- InGaZnO4 quenched into the amorphous state at 3 K ps⁻¹, In atom (bonded to 6 O; to 5 O without the defect; 2.70 Å from the defect) at interstitial H (charge +1; as a hydroxyl; nearest metals Zn at 2.4 Å, In at 2.6 Å, In at 2.7 Å, Zn at 2.9 Å and Zn at 3.0 Å): r2SCAN meta-GGA (remark: such values missed their lab check, which had only other elements; a learned potential made the glass; the sign means little, as η is near 1) quadrupole coupling constant C_Q of ¹¹⁵In -130 MHz, EFG asymmetry parameter η 0.92